At the r2SCAN meta-GGA level, Cd substituting for Ga in IrPdCuGa in F-43m (1 in 8) shows an average DOS within approximately ±0.4 eV of the Fermi level of 0.468 states/eV per atom.
At the r2SCAN meta-GGA level, Cu2Au2Pt3 in P-1 shows an atomic volume of 14.9 Å³/atom.